DFT results

Calculations on Mo substituting for Al at the (112)[1-10] symmetric tilt grain boundary in θ-CuAl2 (1.21 solute atoms per nm²) with LAK + Landauer transport (remark: the same calculation in r2SCAN missed its lab check on pure metals' clean boundaries; may include another fault beside the boundary; a lower structure may exist; may not be converged) yield a RA_doped − RA_clean of 0.318 fΩ m², an area-specific resistance of 0.930 fΩ m², an electron reflection coefficient R (mean) of 47.5 % and a specific Landauer conductance (per unit area) of 0.5111 ×10¹⁵ S/m².

With LDA + Landauer transport, we obtain for Mn substituting for Ti at the (113) twin boundary in C54 TiSi2 (2.79 solute atoms per nm², with a the shortest axis and c the longest) (remark: the same calculation in r2SCAN missed its lab check on pure metals' clean boundaries; what a magnetic solute adds depends strongly on the functional; the functionals differ on the solute's moment; may not be converged; its magnetic state is unsure) a RA_doped − RA_clean of 0.46 fΩ m², an area-specific resistance of 2.12 fΩ m², an electron reflection coefficient R (mean) of 56.0 % and a specific Landauer conductance (per unit area) of 0.2637 ×10¹⁵ S/m².

With r2SCAN + Landauer transport, we obtain for Mo at the Σ9 (114)[1-10] symmetric tilt boundary in face-centred cubic Ir (substitutional at Ir site, 3.19 solute atoms/nm²) (remark: this method missed its lab check on pure metals' clean boundaries; a lower structure may exist; may not be converged) a RA_doped − RA_clean of 0.148 fΩ m², an area-specific resistance of 0.698 fΩ m², an electron reflection coefficient R (mean) of 58.9 % and a specific Landauer conductance (per unit area) of 0.8433 ×10¹⁵ S/m².

Calculations on tungsten at the Σ13 (431) symmetric tilt boundary about the [-111] axis in fcc copper (substitutional at Cu site, 3.07 solute atoms/nm²) with PBEsol + Landauer transport (remark: the same calculation in r2SCAN missed its lab check on pure metals' clean boundaries; may not be converged) yield a RA_doped − RA_clean of 0.83 fΩ m², an area-specific resistance of 0.971 fΩ m², an electron reflection coefficient R (mean) of 52.9 % and a specific Landauer conductance (per unit area) of 0.5449 ×10¹⁵ S/m².

With PBEsol + Landauer transport, we obtain for Ru at the Σ3 (111)[1-10] symmetric tilt grain boundary in bcc W (substituting for W, 1.44 solute atoms per nm²) (remark: the same calculation in r2SCAN missed its lab check on pure metals' clean boundaries; may not be converged) a RA_doped − RA_clean of -0.010 fΩ m², an area-specific resistance of 1.40 fΩ m², an electron reflection coefficient R (mean) of 56.6 % and a specific Landauer conductance (per unit area) of 0.4033 ×10¹⁵ S/m².